* Al2AsSb (R3m), -0.8% biaxial strain in the (0001) plane: PET-OMat-S+D3(BJ) (machine-learned potential) atomic volume 25.6 Å³ per atom
* rhombohedral NiCu3 (R-3m, rhombohedral), -0.5% isotropic strain within the (0001) plane: DFT-PBE unit-cell edge length a 2.522 angstrom, c-axis lattice parameter 25.05 angstrom, D_calc 9.004 g/cm3, nearest-neighbor distance averaged over all atoms 2.521 angstrom, minimum distance from Cu to its nearest neighbors 2.520 angstrom, d_max from Cu to its first coordination shell 2.570 angstrom
* Ge7Si5 (Cm), -3.6% biaxial strain in the (001) plane: Tersoff (force field) energy relative to the unstrained structure 31.33 meV per atom, avg. in-plane stress (+ = tension) -6.708 GPa
* P2Se3 (P21/c): HSE06@PBE calculated band-gap energy 1.52 eV
* Ca4ZrO6 (R-3c): DFT-PBEsol hole conductivity effective mass (directional harmonic mean) 1.728 mₑ
* tetragonal ordered Ba0.5Sr0.5WO4 (I-4, tetragonal), +0.75% isotropic strain within the (001) plane: LAK atomic volume 16.3 Å³ per atom
* orthorhombic TaTiW2 (Pmmm, orthorhombic): DFT-r2SCAN electronic DOS in a window of about ±0.2 eV centered on the Fermi energy 1.182 states/eV per atom, mean carrier speed at the Fermi energy 4.615 10⁵ m/s
* hcp Al, shear strain of +3% between the [1-100] and [11-20] directions: DFT-PBEsol nearest-neighbor distance averaged over all atoms 2.804 angstrom, minimum distance from Al to its nearest neighbors 2.804 angstrom, d_max from Al to its first coordination shell 2.877 angstrom
* SiGe (P3m1), -1% uniaxial strain along [0001]: GFN1-xTB (tight binding) energy relative to the unstrained structure 0.906 meV per atom, uniaxial stress (+ tensile, − compressive) -1.256 GPa
* orthorhombic PdPb4 (Ccce, orthorhombic), uniaxial strain ∥ [010]: -1%: DFT-PBEsol (remark: doubtful) electronic DOS in a window of about ±0.2 eV centered on the Fermi energy 0.501 states/eV per atom, energy relative to the unstrained structure 0.274 meV per atom
* trigonal W2N (P-31m, trigonal), -1% isotropic strain within the (0001) plane: PET-OMat-S (machine-learned potential) atomic volume 12.4 Å³ per atom
* monoclinic ordered Mg0.5Cd0.25Zn0.25Se (Cm, monoclinic): MACE-MPA-0 (machine-learned potential) (remark: without LO-TO splitting) ω_max(Γ) 273 cm-1